- YZrSb in I4/mmm, (101) surface, ending in half a plane of Zr over Y: r2SCAN+rVV10 WF 3.24 eV
- Sc4GeSe3 in I4/mmm, #139, (001) slab, top layer Sc2GeSe, then Sc: DFT-r2SCAN WF 3.64 eV
- stannite-type CZTS, (110) slab, top layer ZnSnS2, then Cu2S2: DFT-r2SCAN WF 5.40 eV [measured: Cu2ZnSnS4 (I-4): work function = 4.68 eV (single crystal, slight residual surface contamination, XPS)]
- MnFe3B4 in Pmm2, #25, (111) slab, top layer 2 B, then 2 Fe: DFT-r2SCAN WF 5.01 eV